{"compound": "amorphous phase of InGaZnO₄ (3 K/ps quench)", "system": "In atom (bonded to 6 O; 3.98 Å from the defect) at an O vacancy (charge +2; the missing O was bonded to 1 In, 2 Ga and 1 Zn; nearest metals In at 2.2 Å, Zn at 2.4 Å, Ga at 2.5 Å, Ga at 2.8 Å and In at 3.1 Å)", "method": "r²SCAN", "remark": "such values missed their lab check, which had only other elements; a learned potential made the glass", "¹¹⁵In quadrupolar coupling constant C_Q [MHz]": -88, "EFG asymmetry parameter η": 0.62}
{"compound": "Ir replacing Al at an asymmetric grain boundary of CsCl-type IrAl (Σ = 75, boundary planes (3 -4 0) and (2 -11 10), misorientation angle 52.2°)", "system": "lowest-energy configuration found, 1.49 antisites/nm²", "method": "PBEsol + SOC + Landauer transport", "remark": "the same calculation in r2SCAN missed its lab check on pure metals' clean boundaries; includes any change in the boundary's own structure; a lower structure may exist; may not be converged", "ΔγGB (specific resistance change from the clean GB) [fΩ m²]": -0.84}
{"compound": "gaseous RuCp(CO)2", "system": "name: dicarbonyl(cyclopentadienyl)ruthenium", "method": "PBE0-D3(BJ)//ωB97X-D3(BJ)", "remark": "not checked against measurements", "vertical IE [eV]": 7.25, "adiabatic IE [eV]": 6.94, "vertical electron affinity EA_v [eV]": 1.28, "EA (adiabatic) [eV]": 1.77, "anion vertical electron detachment energy (VEDE) [eV]": 2.22}
{"compound": "gaseous IrMe(CO)2", "system": "name: dicarbonyl(methyl)iridium", "method": "ωB97M-V//ωB97X-D3(BJ)", "cation energy change on optimisation from the neutral molecule's geometry [eV]": -0.70, "anion relaxation energy (E_relaxed − E_neutral geometry) [eV]": -0.28}
{"compound": "molybdenum", "space_group": "Im-3m", "system": "Co solute atom at the (110) surface, Co line density of one atom per 8.1 Å of ledge, unreconstructed vicinal (5 4 -1) face with ledges along [1-11] and terraces 11.5 Å across", "method": "PBEsol", "remark": "not checked against measurements", "E_terrace − E_step (total energies at the most stable site of each kind, positive if the step is preferred) [eV]": 0.31, "ΔE_step per unit step length (Co, terrace → step) [meV/Å]": -38, "log₁₀(θ_step/θ_terrace) for the most favorable step and terrace sites in the dilute Boltzmann limit at 25 °C": 5.3, "log₁₀(θ_step/θ_terrace) for the most favorable step and terrace sites in the dilute Boltzmann limit at 200 °C": 3.3, "log₁₀(θ_step/θ_terrace) for the most favorable step and terrace sites in the dilute Boltzmann limit at 400 °C": 2.3}
{"compound": "Hf(CH₃NCH₂)* → Hf* + CH₃NCH₂* on the Hf/N-terminated HfN(100) surface", "method": "harmonic transition-state theory on optB88-vdW//rev-vdW-DF2", "remark": "the same calculation in rev-vdW-DF2 missed its lab check on barriers; the program warned about an electronic state", "log10 kf(200 °C) in s⁻¹": -3.4, "log10 kf(300 °C) in s⁻¹": -0.5, "log10 kf(400 °C) in s⁻¹": 1.5, "log10(k_rev/s⁻¹) at 300 °C, per site at unit coverages": 8.3}
{"compound": "(43-74) twinning boundary in Ru (hcp)", "method": "r2SCAN + Landauer transport", "remark": "this method missed its lab check; a lower structure may exist", "RA [fΩ m²]": 0.560, "mean reflection coefficient for electrons [%]": 47.0, "area-normalised Landauer conductance, G/A [×10¹⁵ S/m²]": 0.8391}
{"compound": "anatase TiO2 with 1 Nd for Ti and 1 Ta for Ti in 8 formula units", "system": "lowest arrangement found, stress-free, space group P1, the ideal anatase cell's axes a ≤ b", "method": "PBEsol on r2SCAN+rVV10 geometries", "remark": "not checked against measurements", "avg. Ta Born effective charge (BEC, aa component) [e]": 8.80, "site-averaged b-axis Born effective charge of tantalum [e]": 7.07, "⟨Z*cc⟩ of Ta [e]": 7.14, "avg. O Born effective charge (BEC, aa component) [e]": -3.08, "site-averaged b-axis Born effective charge of oxygen [e]": -3.01, "⟨Z*cc⟩ of O [e]": -2.67}
{"compound": "Al-Ta co-doped Pbcn Hf₀.₅Zr₀.₅O₂ (3.12 cat.% Al, 3.12 cat.% Ta)", "system": "zero external stress, random alloy modelled by one Hf₁₅Zr₁₅AlTaO₆₄ SQS", "method": "PBEsol", "remark": "not checked against measurements", "shortest pseudocubic lattice parameter [Å]": 4.925, "intermediate pseudocubic lattice parameter [Å]": 5.178, "longest edge of the pseudocubic cell [Å]": 5.671}
{"compound": "thermal ALD of Rh on Rh(111) from Rh(C2H4)2(acac), then HCOOH", "system": "doses: 10 Pa for 2 s then 100 Pa for 10 s, with 5 s purges, acac: acetylacetonate", "method": "a mean-field microkinetic model on r2SCAN+rVV10//rev-vdW-DF2 (worse than guessing on published processes)", "remark": "this model missed its lab check; the model has no sink for the precursor's carbon, so any that stays limits growth; the slab's lower magnetic state isn't used; self-limited growth, with solid C favoured", "net growth per cycle (GPC) of Rh at 300 °C [atoms/nm²]": 0.82, "net growth per cycle (GPC) of Rh at 400 °C [atoms/nm²]": 2.7}
{"compound": "a single Cu adatom on monolayer MoTe2", "method": "rev-vdW-DF2", "remark": "the same calculation in r2SCAN+rVV10 missed its lab check on metal adatoms", "adsorption energy relative to the free atom (negative = bound) [eV]": -1.355}
{"compound": "reaction Zr(Cp)* → Zr* + (Cp)* on Si-terminated ZrSi2(021) (axes c < a < b)", "method": "rev-vdW-DF2", "remark": "this method puts whole depositions too far uphill", "ΔE_rxn (species adsorbed separately) [eV]": 1.87}
{"compound": "non-crystalline In–Ga–Zn oxide with [In]:[Ga]:[Zn] = 5:1:3", "system": "O atom (bonded to 1 In, 1 Ga and 2 Zn at 1.80 to 2.22 Å), quenched sample no. 2, free of defects", "method": "r2SCAN with semicore states", "remark": "such values missed their lab check; a learned potential made the glass", "¹⁷O quadrupolar coupling constant C_Q [MHz]": -2.49}
{"compound": "amorphous Si₄₄O₆₆ cell representing SiOₓ at x = 1.5", "system": "reaction Si-Si + HF → Si-F + H-Si of one molecule with one Si-Si bond, at one 2.37 Å bond picked for a low product, with the attacked Si bonded to 3 O and 1 Si, and the leaving Si to 2 O and 2 Si at angles of 99°, 109° and 117° to the bond, before the molecule comes", "method": "r2SCAN+rVV10", "remark": "the glass is a bond-switching model", "net Bader charge of the silicon atom under attack [e]": 2.30, "partial charge (Bader) on the leaving Si [e]": 1.96}
{"compound": "amorphous Ga₂O₃ containing an H_i defect", "system": "180-atom model no. 6, EF = E_CBM, chemical potential from ½H₂", "method": "HSE06", "remark": "a learned potential made the glass; not checked against measurements", "formation energy of the most favorable site in the +1 charge state [eV]": -0.53, "most-stable-site formation energy (charge -1, only hydridic H counted at -1) [eV]": 0.27}
{"compound": "coherent epitaxial Rh film on Ni(111)", "method": "r2SCAN+rVV10", "remark": "this method missed its lab check on wetting", "layer 1 addition energy per atom, relative to the equilibrium bulk metal (negative: wets) [eV]": 0.37, "differential formation energy per atom of monolayer 2 (reference: unstrained bulk metal) [eV]": 0.68, "differential formation energy per atom of monolayer 3 (reference: unstrained bulk metal) [eV]": 0.56, "Δγ for the first monolayer, bulk-metal reference [J m⁻²]": 1.14, "mean adatom binding energy in the first ML, gas-phase atom reference (positive = bound) [eV]": 5.42, "burial energy per atom of the first monolayer, below the substrate's top layer [eV]": 0.16}
{"compound": "elementary step SiClI₃* + * → SiClI₂* + I* on tetragonal MoSi₂(112) with Si termination", "method": "rev-vdW-DF2", "remark": "this method missed its lab check; the saddle is mainly another motion than the bond's breaking; further bonds break past the saddle", "ETS relative to the gas-phase reactant [eV]": -1.89}
{"compound": "the gas-phase dissociative ionization e⁻ + Rh(SiH3)(CO)3 → Rh(CO)3⁺ + SiH3 + 2 e⁻", "method": "ωB97M-V//ωB97X-D3(BJ)", "remark": "not checked against measurements", "thermochemical threshold Eth(0 K) [eV]": 10.19}
{"compound": "amorphous Al₂O₃ on an amorphous In₃GaZn₂O₈ substrate", "system": "In atom (bonded to 6 O at 2.12 to 2.28 Å; 6.6 Å into the amorphous In3GaZn2O8 from the interface) in a stack", "method": "PBEsol ΔSCF on HSE06 geometries", "remark": "atoms' shifts narrowly missed their lab check; one small model of the interface", "In 3d CLS vs. mean BE inside a-In₃GaZn₂O₈ [eV]": -0.31, "initial-state In 3d CLS (vs. a-In₃GaZn₂O₈ interior average) [eV]": -0.33, "ΔBE(In 3d) from final-state screening (vs. a-In₃GaZn₂O₈ interior average) [eV]": 0.02}
{"compound": "NH₂/OH/NH-terminated amorphous Si₂N₂O (1.7, 3.4 and 3.4 groups/nm², respectively)", "system": "reaction O-H* + Hf(NMe2)4 → O-Hf(NMe2)3* + HNMe2 (with further changes of bonds; Hf(NMe2)4 = tetrakis(dimethylamido)hafnium), slab cell with a surface area of 1.18 nm²", "method": "optB88-vdW//r2SCAN+rVV10", "remark": "not checked against measurements; its edge-sharing tetrahedra may be unusually reactive; one patch of a glass that a learned potential made; other bonds change too; the slab has a lower form", "adsorbed-product state energy with respect to the isolated reactants [eV]": -2.28, "reaction energy including product desorption, relative to the separated reactants [eV]": -1.70, "energy of desorption of the volatile product [eV]": 0.58}
{"compound": "the reaction BC* → B* + C* on Si-terminated MnP-type RhSi(011) (axes b < a < c)", "method": "harmonic transition-state theory on optB88-vdW//rev-vdW-DF2", "remark": "the same calculation in rev-vdW-DF2 missed its lab check on barriers; only an estimate, as no saddle converged", "log10 kf(200 °C) in s⁻¹": -7.2, "log10 kf(300 °C) in s⁻¹": -3.7, "log10 kf(400 °C) in s⁻¹": -1.2, "log10(k_rev/s⁻¹) at 300 °C, per site at unit coverages": 6.3}
{"compound": "W", "space_group": "Im-3m", "system": "Li on W's site at the top of the slip by 1/2[1-11] on (110)", "method": "RPBE on r2SCAN geometries", "remark": "not checked against measurements; the reference site may not be converged", "segregation energy at the site closest to the fault plane (negative = bound) [eV]": -0.499}
{"compound": "4H-silicon carbide", "system": "vanadium substituting for Si complexed with a H interstitial defect, 4H polytype, charge 0, Cs symmetry, local vibrational mode: the 3rd highest of 3, in a phonon gap", "method": "HSE06 at r2SCAN's lattice", "remark": "its lab check passed, but had no case like this", "harmonic vibrational frequency [cm-1]": 664}
{"compound": "Si-terminated IrSi(011) with one Ir atom 0.8 Å below the surface replaced by As", "system": "indexed with b < a < c, As off-site after relaxation", "method": "RPBE on rescaled rev-vdW-DF2 geometries", "remark": "the same calculation in rev-vdW-DF2 missed its lab check on pure metals; metastable, as the impurity lies lower away from the site; reference state: a whole plane shifted sideways, so it may depend on the slab's size", "E_seg (vs. equivalent site 3.5 Å deep, negative when this site is preferred) [eV]": -1.22}